Computed values

Compound; Space group; Case; Functional; Remark; Result
orthorhombic Mn₂InO₅; Pbam, No. 55; -; Boltzmann equation in r²SCAN+U; -; "share of the lattice thermal conductivity that is tunnelling between modes at 300 K by the Boltzmann equation in r2SCAN+U 9.02 %; mean width of the phonons, as a share of their frequency, at 300 K by the Boltzmann equation in r2SCAN+U 1.70 %"
BaYAlTiO6; Cm; -; r2SCAN; -; bulk modulus 147 GPa
monoclinic PrBiHf₂O₇; P2₁, No. 4; -; HSE06; 4f levels left out; calculated least direct gap 4.72 eV
GaAl3N4; R3m; temperature: 300, grain: 20; Boltzmann equation in PET-MAD, on a structure that the potential relaxed and DFT didn't; -; "share of the lattice thermal conductivity that is tunnelling between modes at 300 K by the Boltzmann equation in a learned potential 0.00 %; share of the heat-carrying phonons' scattering that is by four-phonon collisions at 300 K by the Boltzmann equation in a learned potential 2.0 %; free path beyond which half of the heat is carried at 300 K by the Boltzmann equation in a learned potential 157.1 nm; lattice thermal conductivity along a at 300 K by the Boltzmann equation in a learned potential 166.69 W/(m K); lattice thermal conductivity along b at 300 K by the Boltzmann equation in a learned potential 166.69 W/(m K); lattice thermal conductivity along c at 300 K by the Boltzmann equation in a learned potential 60.31 W/(m K)"
rhombohedral Li₄YZnP₃; R3m, No. 160; start: r²SCAN, carriers: electrons; G0W0 from r²SCAN, with spin-orbit coupling where it matters, averaged at 300 K, over all directions; -; mean electron mass by G0W0 0.50 mₑ
orthorhombic VCoB₃; Cmcm, No. 63; -; r2SCAN; -; "largest atomic moment 1.17 μB; magnetisation 0.00 T; size of the spin polarisation at Fermi level 0.00 %; lead of parallel spins over the best other order -57 meV per magnetic atom"
triclinic Li₅Ti₄Nb₅SiO₂₅; P1, No. 1; -; r2SCAN; -; "electronic permittivity 4.75; lowest optical vibration 68 cm⁻¹; highest vibration at Γ, with the longitudinal shift 1054 cm⁻¹; largest principal refractive index 2.19; largest principal Born charge of Nb 8.64 e"
hexagonal CsGdS₂; P6₃/mmc, No. 194; -; r²SCAN+rVV10; -; "density 5.03 g/cm³; energy above competing phases -165 meV/atom; cohesive energy 4.95 eV/atom"